Calculated properties

| Compound | Symmetry | Case | Theory | Electron potential energy discontinuity at the fault, positive if higher on the cation-face side [eV] |
|---|---|---|---|---|
| gallium mononitride | P6_3mc | I3 (T2) fault on the (0001) plane | HSE06 on r2SCAN geometries | -0.198 |
| cadmium(II) telluride | F-43m | four-layer hexagonal inclusion on (111), two-interface total | LDA on r2SCAN geometries | 0.005 |
| indium mononitride | P6_3mc | deformation-type intrinsic stacking fault (I2) on (0001), biaxially compressed by 2% in the plane | LDA on r2SCAN geometries | -0.116 |
| indium monophosphide | F-43m | four-layer hexagonal inclusion on (111), two-interface total | PBEsol on r2SCAN geometries | 0.047 |
| InAs | P63mc | extrinsic stacking fault on (0001) | HSE06 on r2SCAN geometries | -0.038 |
| zinc(II) sulfide | F-43m | coherent (111) twin boundary, twinned by rotation, not reflection, both in-plane axes shortened by 2% | LDA on r2SCAN geometries | -0.007 |
| AlAs | F-43m | coherent twin boundary on (111), a rotation twin, under 3% compressive strain along the plane's normal, counting the work against that constant stress | PBEsol on r2SCAN geometries | 0.036 |
| SiC | F-43m | coherent twin boundary on (111), a rotation twin, under 3% tensile strain along the plane's normal, counting the work against that constant stress | LDA on r2SCAN geometries | 0.087 |
| cadmium(II) sulfide | P6_3mc | deformation-type intrinsic stacking fault (I2) on (0001), 2% biaxial tensile strain in the plane | LDA on r2SCAN geometries | -0.105 |
| GaP | P63mc | I1 stacking fault on (0001) | HSE06 on r2SCAN geometries | -0.001 |
| gallium monoarsenide | F-43m | 3-layer microtwin on (111), two-interface total | LDA on r2SCAN geometries | -0.007 |
| beryllium telluride | F-43m | coherent (111) twin boundary, rotation-type twin | LDA on r2SCAN geometries | -0.025 |
| zinc monoselenide | F-43m | (111) extrinsic stacking fault | HSE06 on r2SCAN geometries | 0.018 |
| aluminium nitride | P6_3mc | deformation-type intrinsic stacking fault (I2) on (0001), biaxially compressed by 2% in the plane | PBEsol on r2SCAN geometries | -0.438 |
| gallium(III) antimonide | F-43m | coherent (111) twin boundary, rotation twin, 3% tensile strain normal to the plane, including the work done against that constant stress | HSE06 on r2SCAN geometries | -0.009 |
| boron monophosphide | F-43m | 3-layer microtwin on (111), two-interface total | HSE06 on r2SCAN geometries | -0.098 |